We ran optPBE-vdW on the (100) facet of Ni2Co2Ru (C2/m) (10.8 Å slab) and found that its net magnetization is 0.84 Bohr magnetons per atom.
When the (001) facet of gadolinium disulfide (P21/c) (7.8 Å slab) is calculated with HISS, the net magnetization is 2.33 Bohr magnetons per atom.
When the (11-20) facet of AuCr4GeC2 (P-6m2) (4.3 Å slab) is calculated with PBEsol, the net magnetization is 0.26 Bohr magnetons per atom.
When a sheet of NpO2F2 (R-3m) (1 layer) is calculated with rev-vdW-DF2+SOC, the net magnetization is 0.16 Bohr magnetons per atom.
When the (10-11) surface of Fe4Ni (R-3m) (8.4 Å film) is calculated with r2SCAN, the net magnetization is 2.46 Bohr magnetons per atom.
When the (001) surface of MnAl2Ge (Cmcm) (7.9 Å film) is calculated with HSE06, the net magnetization is 0.66 Bohr magnetons per atom.
We ran r2SCAN on the (110) facet of AlCoMn2 (P4mm) (8.0 Å slab) (remark: doubtful: a reported test of magnetic order or of stability may not show what is said of it) and found that its net magnetization is 2.13 Bohr magnetons per atom.
When a (100) slab of Pt5Rh (ca. 10 Å thick, outermost platinum exchanged for nickel) is calculated with HSE06, the net magnetization is 0.80 Bohr magnetons per atom.
When TiVPt6 (P4/mmm) is calculated with r2SCAN, the net magnetization is 0.20 Bohr magnetons per atom.
We ran HSE06 on the (110) facet of CoFe2Mn (Pmm2) (7.9 Å slab) and found that its net magnetization is 2.94 Bohr magnetons per atom.
When the (110) facet of Ni2PdFeMn2 (P4mm) (7.7 Å slab) is calculated with r2SCAN+rVV10, the net magnetization is 2.18 Bohr magnetons per atom.
When the (101) facet of MnSrSb2 (P4/nmm) (8.1 Å slab) is calculated with HSEsol (remark: not the ground state), the net magnetization is 0.89 Bohr magnetons per atom.
When BiCoTlCl6 (P312) is calculated with r2SCAN+rVV10, the net magnetization is 0.33 Bohr magnetons per atom.
When ZrGd2O5 (Cmcm) is calculated with TASK, the net magnetization is 1.75 Bohr magnetons per atom.
We ran BLYP on Pt5Mn (C2/m) (remark: not the ground state) and found that its net magnetization is 0.71 Bohr magnetons per atom.
When the (100) surface of LaCo2P2 (P4/nmm) (8.0 Å film) is calculated with r2SCAN+rVV10 (remark: doubtful), the net magnetization is 0.11 Bohr magnetons per atom.
We ran PBEsol on the (101) facet of MnHf5Sb2 (I4/mcm) (12.2 Å slab) and found that its net magnetization is 0.10 Bohr magnetons per atom.
We ran LDA on ReMo4S9Te (Cm) and found that its net magnetization is 0.00 Bohr magnetons per atom.
We ran LDA (VWN) on CmCl3 (P63/m) and found that its net magnetization is 1.75 Bohr magnetons per atom.
We ran PBEsol+SOC on the (10-10) facet of Hg2U (P6/mmm) (8.8 Å slab) and found that its net magnetization is 1.08 Bohr magnetons per atom.
We ran r2SCAN on Co5Sb4 (I4/m) and found that its net magnetization is 0.61 Bohr magnetons per atom.
When NiRhInCo5 (Pm) is calculated with PBEsol, the net magnetization is 1.12 Bohr magnetons per atom.
We ran PBEsol on the (100) facet of Ni4Co3V (I4/mmm) (6.9 Å slab) (remark: doubtful) and found that its net magnetization is 0.61 Bohr magnetons per atom.
We ran PBEsol on the (10-10) facet of Al4NiCo2Rh (R-3m) (4.7 Å slab) (remark: doubtful) and found that its net magnetization is 0.01 Bohr magnetons per atom.
When a (100) slab of Pd2PtCo3 (~11 Å thick, indexed on the ordered crystal's axes) is calculated with r2SCAN, the net magnetization is 1.16 Bohr magnetons per atom.
When the (110) facet of MnCuBaSe3 (Cmcm) (3.8 Å slab) is calculated with r2SCAN+rVV10, the net magnetization is 0.67 Bohr magnetons per atom.
When the (110) facet of CrInCs2I6 (Fm-3m) (16.6 Å slab) is calculated with HISS (remark: not the ground state), the net magnetization is 0.30 Bohr magnetons per atom.
We ran HSE06 on the (001) facet of orthorhombic yttrium nickelate (7.7 Å slab) and found that its net magnetization is 0.20 Bohr magnetons per atom.
When the (110) facet of vanadium dioxide(R) (6.4 Å slab) is calculated with PBEsol, the net magnetization is 0.32 Bohr magnetons per atom.
When the (110) facet of PdPtFe3Mn (Pmm2) (8.5 Å slab) is calculated with PBEsol (remark: doubtful), the net magnetization is 1.43 Bohr magnetons per atom.
We ran PBEsol on the (110) facet of CuMg4O5 (I4/mmm) (6.3 Å slab) and found that its net magnetization is 0.05 Bohr magnetons per atom.
We ran HSE06 on the (100) facet of USbSe (P4/nmm) (6.1 Å slab) and found that its net magnetization is 0.78 Bohr magnetons per atom.